Calculated properties

amorphous SiO2 with 4.1 OH/nm², reaction Ru(chd)(CO)3 → Ru(chd)(CO)2* + CO (Ru(chd)(CO)3 = tricarbonyl(1,3-cyclohexadiene)ruthenium) at a full inhibitor layer of acetic acid (bound by AcOH + OH* → C2H3O2* + H2O; 3.4 per nm²), lateral cell area: 1.45 nm² | r²SCAN+rVV10 (remark: not checked against measurements; one patch of a glass that a learned potential made; the slab has a lower form) | transition-state energy (relative to the separated reactants): 1.00 eV | activation barrier (from the adsorbed state): 1.73 eV | shift of the transition-state energy by the inhibitor (inhibited less uninhibited surface, each at its best site): 0.13 eV | reaction energy (from the separated reactants to the adsorbed products): 0.73 eV | reaction energy (from the separated reactants to the separated products): 1.01 eV